First-principles data

* amorphous (HfO₂)₀.₆₀₉(La₂O₃)₀.₁₄₉(TiO₂)₀.₁₃₈(SiO₂)₀.₁₀₃: r2SCAN (remark: a learned potential made the glass) low-frequency dielectric constant 19.8